The reaction MoO2Cl2 → MoOCl2* + O* at a full inhibitor layer of pyridine (bound by pyridine → C5H4N* + ½ H2; 4.7 per nm²), less one molecule per cell, on pristine W(110) (1.48 nm² cell) was studied in r2SCAN+rVV10 (remark: the inhibitors move aside, over an unknown barrier), where its d(Mo–O) of the reacting pair at the TS equals 2.54 angstrom, its d(Mo–W) of the reacting pair at the TS equals 2.65 angstrom and its d(O–W) of the reacting pair at the TS equals 3.05 angstrom. The reaction MoCl5 → MoCl4* + Cl* at a full inhibitor layer of acetylacetone (enol) (bound by Hacac + OH* → C5H7O2* + H2O; 3.0 per nm²) on hydroxylated m-ZrO₂(1̄11) with 4.5 × 10¹⁴ bridging OH/cm² (1.33 nm² cell) was studied in r2SCAN+rVV10 (remark: an unconfirmed saddle), where its d(Mo–O) of the reacting pair at the TS equals 1.74 angstrom, its d(Cl–Zr) of the reacting pair at the TS equals 2.63 angstrom and its d(Mo–Cl) of the reacting pair at the TS equals 3.07 angstrom. Within r2SCAN+rVV10, the reaction Mo(cht)(CO)3 → Mo(cht)(CO)2* + CO (Mo(cht)(CO)3 = tricarbonyl(cycloheptatriene)molybdenum) at a full inhibitor layer of acetylacetone (enol) (bound by Hacac + OH* → C5H7O2* + H2O; 3.6 per nm²), less one molecule per cell, on a-Al₂O₃ (7.2 OH/nm²) (1.11 nm² cell) (remark: an unconfirmed saddle; one patch of a glass that a learned potential made; the slab has a lower form) is found to have a d(Mo–O) of the reacting pair at the TS of 2.32 angstrom and a d(Mo–C) of the reacting pair at the TS of 2.85 angstrom. Within r2SCAN+rVV10, the reaction [C4H7O2]* + Mo(CO)6 → [C4H7O2]Mo(CO)5* + CO at a full inhibitor layer of butanoic acid (bound by nPrCOOH + NH2* → C4H7O2* + NH3; 4.3 per nm²), less one molecule per cell, on amorphous Si₃N₄ with surface densities of 4.3 NH₂ and 4.3 NH per nm² (1.16 nm² cell) (remark: one patch of a glass that a learned potential made; the slab has a lower form) is found to have a d(Mo–O) of the reacting pair at the TS of 2.79 angstrom and a d(Mo–C) of the reacting pair at the TS of 2.98 angstrom.